Calculated properties

S1 Se1 Sn1, atomically thin sheet by hybrid DFT (HSE06) (remark: doubtful) => electron affinity 4.77 eV
Pb1 Sb2 Te4, atomically thin sheet by rVV10 => electron affinity 4.54 eV
Pb1 S2 Se2 Sn3, atomically thin sheet, biaxial in-plane strain ε = +4.5% by DFT (r2SCAN) (remark: doubtful) => electron affinity 3.15 eV
Br1 I1 Sr1, atomically thin sheet by HSEsol (remark: doubtful) => electron affinity 2.30 eV
Mo3 S1 Se7 W1, atomically thin sheet, biaxial in-plane strain ε = -1% by HSE06@PBE (remark: doubtful) => electron affinity 3.47 eV
Ga2 Se1 Te1, atomically thin sheet by DFT-PBEsol (remark: doubtful) => electron affinity 4.07 eV
S3 Se1 W2, atomically thin sheet, uniaxially strained by +1% along a shortest lattice vector by hybrid DFT (HSE06) (remark: doubtful) => electron affinity 3.51 eV
Cr1 Ge1 Te3, atomically thin sheet by DFT-PBE => electron affinity 4.61 eV